Relaxed structures from a DFT study of interstitial Li at the Si core of the 30° Shockley partial in SiC (F-43m)

They can include metastable forms and reference structures, such as a clean host or a free molecule. Learned potentials proposed many of the starting structures, and made any amorphous part.

The defect in the dipole's cell (C288LiSi288, charge +2, net moment 1 μB), relaxed in r2SCAN:
577
Lattice="16.4965 -15.1155 0.7512 15.6266 15.1155 -0.6638 0 0 12.3218" pbc="T T T"
C 9.608 7.227 -0.275
Si 20.336 5.354 -0.162
C 20.322 7.228 -0.17
Si 11.406 7.846 -0.191
Si 22.091 7.866 -0.227
C 11.424 9.748 -0.172
C 16.855 2.197 -0.052
Si 13.272 2.824 -0.091
Si 18.612 2.835 -0.074
C 13.224 4.71 -0.142
C 18.573 4.715 -0.121
Si 15.003 5.337 -0.121
C 14.987 7.224 -0.133
Si 16.767 7.851 -0.128
C 16.771 9.737 -0.105
Si 13.224 10.367 -0.111
Si 18.549 10.364 -0.123
C 18.569 12.248 -0.073
Si 11.668 0.3 0.041
Si 16.933 0.313 0.035
C 13.267 12.263 -0.043
Si 15.072 12.897 -0.023
C 9.975 -0.362 0.115
Si 9.989 -2.25 0.229
Si 20.621 -2.195 0.185
C 22.52 -5.333 0.315
C 24.321 -2.757 0.327
Si 8.253 -4.811 0.366
Si 24.315 -4.7 0.383
C 8.274 -2.993 0.36
C 6.463 -5.389 0.453
Si 4.707 -2.233 0.547
Si 26.21 -2.229 0.673
C 4.734 -0.337 0.656
Si 3.048 0.319 0.741
C 31.674 -0.321 0.836
C 26.272 -0.284 0.949
Si 29.925 0.323 0.89
C 3.236 2.211 0.912
Si 5.059 2.819 0.973
Si 26.53 2.92 1.143
C 5.098 4.713 1.057
C 26.548 4.779 1.17
Si 6.904 5.314 1.189
Si 8.708 7.864 1.239
C 7.368 -0.501 1.258
C 8.785 2.145 1.316
C 24.754 2.383 1.274
C 10.526 4.7 1.327
Si 22.992 5.4 1.292
C 22.984 7.26 1.296
Si 10.566 2.807 1.384
Si 21.263 2.858 1.413
C 15.904 4.711 1.428
C 21.237 4.733 1.369
Si 12.314 5.331 1.38
Si 17.675 5.342 1.419
C 12.305 7.224 1.363
C 17.658 7.224 1.408
Si 14.094 7.849 1.404
Si 19.431 7.854 1.381
C 14.106 9.742 1.429
C 19.43 9.733 1.399
Si 15.895 10.369 1.445
C 23.129 -0.293 1.496
C 14.182 2.195 1.474
C 19.517 2.206 1.471
Si 15.95 2.827 1.476
C 15.933 12.26 1.506
Si 17.723 12.895 1.494
C 12.527 -0.324 1.62
C 17.847 -0.318 1.588
Si 9.001 0.269 1.57
Si 14.28 0.31 1.584
Si 19.593 0.324 1.563
C 14.396 -12.901 1.689
Si 16.188 -12.269 1.669
C 16.23 -10.381 1.729
Si 18.02 -9.755 1.741
Si 16.22 -4.718 1.739
C 16.174 -2.833 1.689
Si 12.61 -2.208 1.706
Si 17.939 -2.204 1.686
Si 24.745 0.613 1.71
Si 12.696 -9.725 1.779
C 12.692 -7.851 1.797
C 18.032 -7.863 1.764
Si 14.468 -7.227 1.765
Si 19.82 -7.242 1.8
C 14.447 -5.345 1.752
C 19.813 -5.346 1.78
Si 10.889 -4.73 1.816
Si 21.597 -4.719 1.83
C 10.856 -2.851 1.78
C 21.561 -2.819 1.763
Si 7.359 -2.301 1.84
Si 23.332 -2.178 1.811
C 23.416 -7.887 1.918
Si 9.136 -7.239 1.897
C 9.125 -5.376 1.909
C 25.221 -5.329 1.961
Si 5.576 -4.76 2.009
C 5.589 -2.891 2.036
Si 27.033 -4.746 2.114
Si 5.797 0.274 2.113
C 27.082 -2.844 2.202
Si 28.901 -2.219 2.263
C 2.186 -0.325 2.273
Si 0.443 0.317 2.322
C 29.024 -0.322 2.407
Si 27.306 0.333 2.509
C 5.988 2.153 2.504
C 27.375 2.229 2.646
Si 25.664 5.402 2.735
Si 7.817 2.742 2.78
Si 23.884 2.981 2.848
C 7.813 4.663 2.765
C 23.877 4.817 2.825
Si 9.607 5.315 2.84
C 9.609 7.227 2.806
C 22.17 2.23 2.95
C 13.22 4.706 2.938
Si 20.339 5.357 2.917
C 14.988 7.224 2.947
C 20.324 7.233 2.91
Si 11.406 7.846 2.891
Si 22.093 7.875 2.854
C 11.423 9.745 2.912
C 11.484 2.183 2.966
C 16.858 2.199 3.028
Si 13.265 2.818 2.992
Si 18.615 2.836 3.005
C 18.576 4.717 2.959
Si 15.001 5.336 2.96
Si 16.769 7.853 2.952
C 16.777 9.741 2.975
Si 13.222 10.366 2.972
Si 18.559 10.369 2.957
C 13.264 12.262 3.045
C 18.6 12.26 3.006
C 15.196 -0.32 3.131
C 20.5 -0.308 3.124
Si 11.585 0.302 3.134
Si 16.945 0.314 3.114
Si 22.227 0.344 3.056
Si 15.065 12.897 3.062
C 17.057 -12.903 3.198
Si 18.858 -12.275 3.21
C 13.513 -2.838 3.245
C 18.858 -2.831 3.249
Si 15.272 -2.204 3.217
C 9.792 -0.342 3.215
Si 13.535 -12.258 3.251
C 13.568 -10.372 3.302
C 18.905 -10.383 3.282
Si 20.703 -9.766 3.338
Si 15.351 -9.745 3.28
C 15.356 -7.859 3.301
Si 11.805 -7.227 3.35
Si 17.137 -7.234 3.301
C 11.787 -5.353 3.341
C 17.122 -5.345 3.287
Si 13.554 -4.719 3.293
Si 18.901 -4.721 3.304
Si 9.944 -2.217 3.313
Si 20.626 -2.196 3.268
C 10.034 -7.858 3.411
C 20.722 -7.866 3.354
Si 22.516 -7.246 3.43
C 22.523 -5.33 3.396
C 24.334 -2.75 3.411
C 6.456 -5.371 3.534
Si 8.218 -4.73 3.453
Si 24.318 -4.69 3.467
C 8.18 -2.815 3.452
Si 4.768 -2.241 3.623
Si 26.182 -2.191 3.734
C 4.945 -0.348 3.713
Si 3.147 0.304 3.804
C 31.655 -0.323 3.925
C 26.42 -0.316 4.046
Si 29.917 0.322 3.981
Si 24.78 0.543 4.029
C 3.259 2.198 3.986
Si 5.074 2.808 4.046
C 5.104 4.708 4.13
Si 26.545 2.918 4.226
C 26.553 4.779 4.252
Si 6.906 5.313 4.265
Si 8.709 7.864 4.319
C 8.751 2.126 4.415
C 24.784 2.36 4.363
C 10.518 4.691 4.41
Si 22.989 5.407 4.38
C 12.303 7.22 4.443
C 22.983 7.265 4.38
Si 10.552 2.793 4.471
Si 21.262 2.858 4.491
C 15.905 4.711 4.508
C 21.235 4.735 4.45
Si 12.311 5.325 4.462
Si 17.675 5.342 4.498
C 17.657 7.224 4.488
Si 14.093 7.847 4.484
Si 19.43 7.853 4.462
C 14.107 9.739 4.509
C 19.428 9.73 4.483
Si 15.895 10.368 4.525
C 23.203 -0.271 4.621
Si 14.284 0.31 4.646
Si 19.594 0.326 4.647
C 14.184 2.195 4.551
C 19.516 2.207 4.552
Si 15.951 2.827 4.554
C 15.936 12.259 4.582
Si 17.725 12.896 4.567
C 12.534 -0.327 4.667
C 17.848 -0.317 4.674
C 14.395 -12.9 4.771
Si 16.185 -12.267 4.75
C 16.23 -10.378 4.81
Si 18.019 -9.751 4.822
C 18.033 -7.86 4.845
Si 14.469 -7.226 4.847
C 14.448 -5.344 4.835
Si 16.221 -4.718 4.82
C 10.857 -2.855 4.835
C 16.175 -2.832 4.771
C 21.577 -2.809 4.843
Si 12.61 -2.211 4.773
Si 17.94 -2.203 4.767
Si 8.929 0.261 4.822
Si 12.7 -9.725 4.861
C 12.694 -7.85 4.88
Si 19.821 -7.238 4.881
C 19.816 -5.341 4.861
Si 10.89 -4.733 4.883
Si 21.603 -4.711 4.908
Si 23.361 -2.151 4.876
C 23.416 -7.888 4.996
Si 9.136 -7.24 4.959
C 9.126 -5.378 4.955
C 25.22 -5.333 5.041
Si 5.573 -4.765 5.101
C 5.577 -2.899 5.149
Si 7.337 -2.294 5.102
Si 27.027 -4.738 5.194
C 27.065 -2.839 5.275
Si 28.886 -2.214 5.346
C 2.2 -0.323 5.319
Si 0.452 0.317 5.38
Si 5.72 0.291 5.366
C 29.015 -0.317 5.511
Si 27.283 0.345 5.586
C 5.955 2.178 5.602
C 7.34 -0.488 5.681
C 27.385 2.233 5.73
C 7.807 4.67 5.847
Si 25.66 5.402 5.812
Si 7.797 2.756 5.87
Si 23.889 2.933 5.9
C 23.882 4.789 5.9
Si 9.605 5.316 5.921
C 9.609 7.225 5.885
Si 22.09 7.868 5.936
C 11.5 2.185 6.045
C 22.164 2.236 6.028
C 13.224 4.71 6.019
C 18.573 4.716 6.04
Si 15.003 5.337 6.04
Si 20.336 5.355 5.998
C 14.987 7.224 6.028
C 20.322 7.229 5.991
Si 11.406 7.846 5.97
Si 16.767 7.851 6.033
C 11.424 9.746 5.989
Si 18.549 10.364 6.038
Si 22.253 0.364 6.114
C 16.855 2.198 6.109
Si 13.272 2.824 6.07
Si 18.612 2.835 6.085
C 16.772 9.737 6.056
Si 13.223 10.366 6.051
C 18.569 12.248 6.089
C 13.267 12.261 6.121
Si 15.072 12.897 6.141
C 15.179 -0.319 6.212
C 20.518 -0.304 6.201
Si 11.668 0.3 6.202
Si 16.936 0.314 6.195
C 17.062 -12.904 6.273
Si 13.54 -12.257 6.334
Si 18.862 -12.276 6.286
C 13.502 -2.834 6.326
C 18.861 -2.829 6.328
Si 15.264 -2.203 6.297
Si 20.632 -2.193 6.339
C 9.975 -0.362 6.276
C 13.57 -10.373 6.384
C 18.907 -10.384 6.357
Si 20.704 -9.771 6.414
Si 15.352 -9.745 6.361
C 15.357 -7.859 6.382
C 20.722 -7.87 6.433
Si 11.801 -7.224 6.43
Si 17.138 -7.233 6.382
C 11.778 -5.347 6.422
C 17.124 -5.345 6.368
Si 13.548 -4.717 6.374
Si 18.903 -4.72 6.383
Si 9.989 -2.25 6.39
C 10.024 -7.847 6.491
Si 22.516 -7.25 6.509
C 22.52 -5.335 6.477
Si 8.253 -4.81 6.527
Si 24.314 -4.696 6.544
C 8.274 -2.992 6.521
C 24.324 -2.762 6.489
C 6.463 -5.388 6.615
Si 4.707 -2.232 6.708
Si 26.154 -2.194 6.799
C 4.734 -0.337 6.818
Si 3.048 0.319 6.904
C 31.682 -0.322 7.003
C 26.311 -0.292 7.084
Si 29.936 0.321 7.052
C 3.236 2.21 7.073
Si 5.059 2.818 7.134
C 5.098 4.712 7.218
Si 26.543 2.911 7.292
C 26.547 4.771 7.329
Si 6.904 5.312 7.349
C 7.368 -0.501 7.419
C 24.764 2.343 7.427
Si 8.709 7.859 7.398
C 8.785 2.145 7.477
Si 10.566 2.807 7.544
C 10.525 4.7 7.488
C 21.235 4.734 7.531
Si 12.314 5.33 7.541
Si 22.989 5.402 7.452
C 12.305 7.223 7.524
C 22.983 7.261 7.459
Si 19.431 7.855 7.541
Si 24.756 0.533 7.591
C 14.181 2.195 7.634
C 19.515 2.206 7.631
Si 15.949 2.827 7.636
Si 21.259 2.859 7.567
C 15.904 4.711 7.589
Si 17.674 5.342 7.579
C 17.658 7.224 7.569
Si 14.094 7.849 7.565
C 14.106 9.741 7.59
C 19.43 9.733 7.56
Si 15.895 10.368 7.607
C 17.849 -0.318 7.749
C 23.132 -0.3 7.701
Si 9.001 0.269 7.731
Si 14.279 0.31 7.744
Si 19.595 0.325 7.719
C 15.934 12.259 7.668
Si 17.723 12.895 7.656
Si 16.191 -12.269 7.831
C 16.173 -2.833 7.848
Si 17.937 -2.204 7.843
C 12.526 -0.325 7.78
C 14.402 -12.901 7.852
C 16.232 -10.381 7.891
Si 18.02 -9.755 7.902
Si 12.697 -9.728 7.938
C 18.032 -7.864 7.925
Si 14.467 -7.228 7.925
C 14.447 -5.346 7.913
C 19.812 -5.346 7.941
Si 16.219 -4.719 7.898
C 10.856 -2.851 7.941
C 21.562 -2.821 7.923
Si 12.609 -2.208 7.867
Si 23.34 -2.182 7.943
C 12.692 -7.853 7.957
Si 19.82 -7.242 7.96
Si 10.888 -4.73 7.976
Si 21.596 -4.721 7.987
Si 7.359 -2.301 8.001
C 23.415 -7.89 8.078
Si 9.136 -7.239 8.058
C 9.125 -5.376 8.07
C 25.221 -5.34 8.118
Si 5.575 -4.759 8.17
C 5.589 -2.89 8.198
Si 27.027 -4.74 8.267
C 27.061 -2.836 8.342
Si 5.797 0.274 8.274
Si 28.887 -2.221 8.418
C 2.188 -0.326 8.437
Si 0.444 0.316 8.486
C 29.017 -0.323 8.569
Si 27.302 0.34 8.647
C 5.988 2.153 8.665
C 27.379 2.229 8.805
Si 7.817 2.741 8.941
C 7.813 4.662 8.926
Si 25.664 5.396 8.891
Si 23.873 2.964 8.983
C 23.879 4.801 8.977
Si 9.607 5.314 9.001
C 9.609 7.225 8.967
Si 11.405 7.847 9.05
Si 22.092 7.875 9.015
C 11.483 2.183 9.127
C 22.159 2.232 9.11
C 13.22 4.706 9.099
C 18.574 4.717 9.119
Si 15.001 5.335 9.121
Si 20.337 5.358 9.077
C 14.988 7.224 9.109
C 20.323 7.234 9.071
Si 16.769 7.852 9.114
C 11.421 9.748 9.068
C 16.778 9.741 9.136
Si 13.22 10.367 9.131
Si 18.559 10.369 9.118
Si 22.208 0.354 9.211
C 16.856 2.198 9.188
Si 13.265 2.818 9.152
Si 18.612 2.837 9.165
C 13.259 12.263 9.201
C 18.6 12.259 9.167
Si 15.062 12.896 9.221
C 15.194 -0.32 9.29
C 20.494 -0.312 9.29
Si 11.585 0.302 9.294
Si 16.942 0.314 9.273
C 17.058 -12.904 9.361
Si 13.54 -12.257 9.411
Si 18.858 -12.276 9.372
C 18.904 -10.385 9.443
Si 15.351 -9.746 9.44
C 17.12 -5.347 9.448
C 13.512 -2.839 9.406
C 18.849 -2.834 9.407
Si 15.27 -2.205 9.377
Si 20.611 -2.202 9.414
C 9.791 -0.342 9.376
C 13.567 -10.373 9.463
Si 20.702 -9.768 9.498
C 15.355 -7.86 9.462
C 20.72 -7.869 9.515
Si 11.804 -7.229 9.51
Si 17.136 -7.235 9.462
C 11.786 -5.355 9.501
Si 13.553 -4.721 9.454
Si 18.897 -4.725 9.463
Si 9.944 -2.217 9.474
C 10.032 -7.863 9.57
Si 22.514 -7.253 9.59
C 22.518 -5.339 9.556
Si 8.218 -4.73 9.614
Si 24.315 -4.712 9.619
C 8.18 -2.816 9.613
C 24.322 -2.778 9.553
C 6.455 -5.37 9.696
Si 4.769 -2.241 9.784
Si 26.166 -2.211 9.874
C 4.946 -0.348 9.874
Si 3.147 0.303 9.966
C 31.647 -0.322 10.087
Si 29.907 0.323 10.14
C 3.26 2.198 10.147
C 26.357 -0.315 10.169
Si 24.746 0.559 10.162
Si 5.074 2.807 10.207
C 5.104 4.707 10.291
Si 26.545 2.916 10.376
C 26.548 4.773 10.411
Si 6.906 5.311 10.426
C 24.772 2.343 10.498
Si 22.989 5.401 10.537
C 22.983 7.26 10.537
Si 8.709 7.86 10.48
C 8.751 2.126 10.577
Si 10.552 2.793 10.632
C 10.518 4.691 10.571
C 21.233 4.735 10.61
Si 12.311 5.326 10.622
C 12.303 7.221 10.603
C 17.657 7.223 10.65
Si 14.093 7.847 10.645
Si 19.43 7.853 10.623
C 19.428 9.73 10.644
C 14.184 2.195 10.712
C 19.511 2.206 10.711
Si 15.95 2.826 10.715
Si 21.254 2.862 10.652
C 15.904 4.711 10.669
Si 17.675 5.342 10.66
C 14.106 9.74 10.669
Si 15.895 10.368 10.685
C 15.935 12.259 10.741
Si 17.725 12.896 10.727
C 12.534 -0.328 10.828
C 17.84 -0.319 10.832
C 23.199 -0.288 10.78
Si 14.283 0.309 10.806
Si 19.581 0.324 10.808
C 14.391 -12.9 10.934
Si 16.184 -12.268 10.912
C 16.172 -2.834 10.932
Si 12.61 -2.211 10.934
Si 17.935 -2.204 10.928
C 16.228 -10.38 10.972
Si 18.017 -9.753 10.983
Si 12.697 -9.727 11.021
C 12.691 -7.852 11.04
C 18.03 -7.863 11.006
Si 14.467 -7.228 11.008
Si 19.817 -7.244 11.041
C 14.446 -5.346 10.996
C 19.808 -5.349 11.022
Si 10.889 -4.734 11.043
Si 16.218 -4.72 10.981
C 10.857 -2.856 10.996
C 21.541 -2.829 10.996
Si 23.298 -2.225 10.972
Si 8.929 0.261 10.983
Si 9.136 -7.242 11.119
C 9.126 -5.38 11.115
Si 21.591 -4.731 11.067
C 23.416 -7.889 11.157
C 25.219 -5.334 11.201
Si 5.573 -4.765 11.262
C 5.577 -2.899 11.31
Si 7.337 -2.294 11.263
Si 27.028 -4.742 11.35
C 27.064 -2.835 11.43
Si 28.886 -2.214 11.502
C 2.198 -0.323 11.48
Si 0.45 0.317 11.54
Si 5.721 0.291 11.527
C 28.981 -0.315 11.664
C 7.34 -0.488 11.843
Si 27.246 0.361 11.763
C 5.956 2.178 11.763
C 27.367 2.239 11.893
Si 7.798 2.756 12.032
C 7.808 4.671 12.008
Si 25.658 5.4 11.974
Si 23.882 2.924 12.07
C 23.881 4.782 12.053
Si 9.605 5.316 12.083
C 11.501 2.185 12.206
C 22.156 2.234 12.183
Li 24.504 -0.75 12.271
Si 22.216 0.37 12.288
C 17.06 -12.904 12.434
Si 18.862 -12.276 12.447
C 15.177 -0.319 12.373
C 20.5 -0.308 12.354
Si 13.532 -12.257 12.495
C 13.566 -10.373 12.545
C 18.906 -10.385 12.518
Si 15.35 -9.746 12.522
C 15.355 -7.86 12.543
Si 17.136 -7.235 12.543
C 17.122 -5.347 12.529
Si 13.548 -4.718 12.535
Si 18.899 -4.723 12.546
C 13.502 -2.835 12.487
C 18.856 -2.832 12.49
Si 15.264 -2.204 12.459
Si 20.704 -9.771 12.575
C 20.722 -7.87 12.594
Si 11.8 -7.225 12.591
C 11.777 -5.348 12.583
C 10.023 -7.849 12.651
Si 22.516 -7.251 12.671
